the reaction SiH3N(C(CH3)(NCH(CH3)2))(CH(CH3)2)* → iPr-amd* + SiH3* on Co/Si-terminated CoSi2(110), iPr-amd: N,N'-diisopropylacetamidinate by RPBE//rev-vdW-DF2 (remark: the path may rise further; it probably has a faster way to split; only an estimate, as no saddle converged) => energy of the transition state relative to the gas-phase reactant 1.52 eV
an Al vacancy near the interface of pseudomorphic Al0.25Ga0.75N on GaN(0001), 1.0 Å into the Al0.25Ga0.75N from interface 2, the N face, (000-1), of GaN against Al0.25Ga0.75N, at a site bonded to 4 N, Fermi level at the VBM of GaN, against fcc Al by HISS (remark: one site in one model; a broken-symmetry spin state; a hybrid's energy for a metal is a doubtful reference; not checked against measurements) => formation energy (charge +1) 8.67 eV